Computed values

Ba5LaPt4 (space group C2/m); r²SCAN; elastic constant (C11) 52.7 GPa; elastic constant (C12) 15.3 GPa; elastic constant (C13) 12.6 GPa; elastic constant (C22) 50.3 GPa; elastic constant (C23) 20.5 GPa; elastic constant (C33) 35.1 GPa
orthorhombic LaNb2O6Cl (space group Pnma, No. 62); r²SCAN; elastic constant (C44) 48.6 GPa; elastic constant (C55) 102 GPa; elastic constant (C66) 68.4 GPa
Co(BF4)2 (space group C2/c); r2SCAN+U+rVV10; elastic constant (C44) 10.9 GPa; elastic constant (C55) 15.4 GPa; elastic constant (C66) 10.8 GPa; elastic constant (C15) -9.5 GPa; elastic constant (C25) -1.2 GPa; elastic constant (C35) 1.0 GPa
orthorhombic Ba4PdAg3 (space group Pmm2, No. 25); r²SCAN; elastic constant (C44) 15.1 GPa; elastic constant (C55) 12.2 GPa; elastic constant (C66) 14.1 GPa
tetragonal Sr2MgPt3Ga4 (space group P-4m2, No. 115); r²SCAN; elastic constant (C11) 109 GPa; elastic constant (C12) 68.1 GPa; elastic constant (C13) 81.4 GPa; elastic constant (C33) 123 GPa; elastic constant (C44) 38.6 GPa; elastic constant (C66) 24.3 GPa
monoclinic GaCrS3 (space group C2/c, No. 15); r²SCAN; elastic constant (C11) 136 GPa; elastic constant (C12) 52.1 GPa; elastic constant (C13) 50.4 GPa; elastic constant (C22) 153 GPa; elastic constant (C23) 56.1 GPa; elastic constant (C33) 156 GPa
orthorhombic La4Ru2Pd (space group Fdd2, No. 43); r²SCAN; elastic constant (C44) 13.9 GPa; elastic constant (C55) 15.9 GPa; elastic constant (C66) 27.9 GPa
Sc3NbSn2C2 (space group P3m1); r²SCAN; elastic constant (C11) 217 GPa; elastic constant (C12) 71.1 GPa; elastic constant (C13) 60.0 GPa; elastic constant (C33) 220 GPa; elastic constant (C44) 71.4 GPa; elastic constant (C14) -3.1 GPa
monoclinic Sr4Ge5Si2 (space group P2/m, No. 10); r²SCAN; elastic constant (C44) 36.0 GPa; elastic constant (C55) 31.4 GPa; elastic constant (C66) 36.2 GPa; elastic constant (C15) 1.5 GPa; elastic constant (C25) -3.1 GPa; elastic constant (C35) 0.3 GPa
tetragonal SrPd2GaAl (space group P4/nmm, No. 129); r²SCAN; elastic constant (C11) 131 GPa; elastic constant (C12) 52.5 GPa; elastic constant (C13) 73.7 GPa; elastic constant (C33) 112 GPa; elastic constant (C44) 29.5 GPa; elastic constant (C66) 11.0 GPa
orthorhombic ZnSiO3 (space group Ibam, No. 72); r²SCAN (remark: elastically unstable); elastic constant (C44) 23.5 GPa; elastic constant (C55) -11.5 GPa; elastic constant (C66) 54.1 GPa
monoclinic La7Ir4Pd (space group Cm, No. 8); r²SCAN; elastic constant (C46) 1.1 GPa
orthorhombic AgZnAl14 (space group Amm2, No. 38); r²SCAN; elastic constant (C44) 38.8 GPa; elastic constant (C55) 29.7 GPa; elastic constant (C66) 29.5 GPa
orthorhombic Cu6Zn5Al (space group Cmmm, No. 65); r²SCAN; elastic constant (C11) 245 GPa; elastic constant (C12) 35.4 GPa; elastic constant (C13) 127 GPa; elastic constant (C22) 244 GPa; elastic constant (C23) 127 GPa; elastic constant (C33) 154 GPa
tetragonal NiIr2Cu (space group P4mm, No. 99); r²SCAN; elastic constant (C11) 456 GPa; elastic constant (C12) 178 GPa; elastic constant (C13) 199 GPa; elastic constant (C33) 260 GPa; elastic constant (C44) 172 GPa; elastic constant (C66) 150 GPa
orthorhombic MnFeAlSi (space group Pmmm, No. 47); r²SCAN; elastic constant (C11) 238 GPa; elastic constant (C12) 76.9 GPa; elastic constant (C13) 89.7 GPa; elastic constant (C22) 244 GPa; elastic constant (C23) 134 GPa; elastic constant (C33) 232 GPa
BaAuIn4 (space group Cmcm); r²SCAN; elastic constant (C44) 19.1 GPa; elastic constant (C55) 37.0 GPa; elastic constant (C66) 20.3 GPa
orthorhombic ZnGeN2 (space group Pna21); r²SCAN; elastic constant (C44) 93.8 GPa; elastic constant (C55) 84.5 GPa; elastic constant (C66) 107 GPa
tetragonal Li4SrN2 (space group I41/amd, No. 141); r²SCAN; elastic constant (C11) 133 GPa; elastic constant (C12) 9.7 GPa; elastic constant (C13) 25.1 GPa; elastic constant (C33) 127 GPa; elastic constant (C44) 22.5 GPa; elastic constant (C66) 16.0 GPa
monoclinic Sc8RuZn2 (space group C2/m, No. 12); r²SCAN; elastic constant (C46) 1.9 GPa
SrLa2Au2 (space group P4/mbm); r²SCAN (remark: elastically unstable); elastic constant (C11) 51.1 GPa; elastic constant (C12) 58.9 GPa; elastic constant (C13) 36.6 GPa; elastic constant (C33) 64.5 GPa; elastic constant (C44) 13.3 GPa; elastic constant (C66) 9.4 GPa
cubic NbVMn2 (space group Fm-3m, No. 225); r²SCAN; elastic constant (C11) 184 GPa; elastic constant (C12) 55.4 GPa; elastic constant (C44) 56.4 GPa
orthorhombic Y3SnSe2 (space group Immm, No. 71); r2SCAN+rVV10; elastic constant (C11) 126 GPa; elastic constant (C12) 20.9 GPa; elastic constant (C13) 66.9 GPa; elastic constant (C22) 184 GPa; elastic constant (C23) 18.7 GPa; elastic constant (C33) 128 GPa
monoclinic InSn3Bi (space group P21/m, No. 11); r2SCAN+rVV10; elastic constant (C44) 19.4 GPa; elastic constant (C55) 8.1 GPa; elastic constant (C66) 9.9 GPa; elastic constant (C15) -3.1 GPa; elastic constant (C25) -8.7 GPa; elastic constant (C35) 1.3 GPa